Calculated properties

According to DFT-PBEsol, hexagonal LiCo6In3Sb3 in No. 187 has a unit cell dimension a of 5.301 Å, a lattice parameter c of 8.239 Å, a ρ_calc of 8.863 g cm⁻³ and an average nearest-neighbor distance of 2.535 Å. According to PBE0, monoclinic TaSbSe5 in No. 6 has a calculated direct gap Eg,dir of 0.301 eV. At the DFT-PBE level, w-BN in P63mc (+1% uniaxial strain along [0001]) shows a calculated VBM–CBM gap of 5.23 eV. In experiments on unstrained BN (phase not stated), the band gap is 6.4 eV (300 K, indirect). At the RPBE level, tetragonal Al3In in No. 139 shows a DOS near EF (about ±0.2 eV) of 0.466 states/eV per atom and an average Fermi velocity of 13.90 10⁵ m/s. According to DFT-HSE06, a 2D sheet of TiSnS4 has a calculated VBM–CBM gap of 0.83 eV. At the WC level, zinc-blende SiGe (+0.75% (001) biaxial strain) shows a reciprocal of the direction-averaged inverse hole effective mass of 0.115 m_0. According to MACE-MPA-0 (machine-learned potential), ZnCdSb2O7 in Imma has a lowest zone-centre optic mode frequency (negative when imaginary) of -71.20 1/cm. According to PET-OMAD-S (machine-learned potential), trigonal Al3PAs2 in No. 156 has an average volume per atom of 22.0 A^3/atom. At the MACE-MPA-0 (machine-learned potential) level, Co3GaN in Pm-3m shows an average volume per atom of 10.5 A^3/atom. At the PW91 level, defect chalcopyrite HgGa2Se4 shows a formation energy of -0.62 eV atom⁻¹. At the optB88-vdW level, rhombohedral Sb in R-3m (remark: doubtful) shows a DOS near EF (about ±0.4 eV) of 0.158 states/eV per atom. At the DFT-PBEsol level, tetragonal SnGeO4 in No. 113 shows an average volume per atom of 10.8 A^3/atom. According to DFT-PBE, hexagonal YGa3N4 in No. 187 (remark: doubtful) has a DOS near EF (about ±0.2 eV) of 0.015 states/eV per atom. According to PET-OMat-S+D3(BJ) (machine-learned potential), orthorhombic MnS in No. 36 (+1.5% strain along [100], no Poisson relaxation) (remark: doubtful) has an E_strained − E_unstrained of 1.064 meV atom⁻¹ and a uniaxial tensile stress (negative in compression) of 1.057 GPa. According to MS2, MgAg2SiO4 in I-4 has a calculated VBM–CBM gap of 0.70 eV. According to DFT-PBE, zinc-blende BP has a bulk modulus K of 161 GPa. When BP (F-43m) is measured, the bulk modulus is 174 GPa (diamond-like).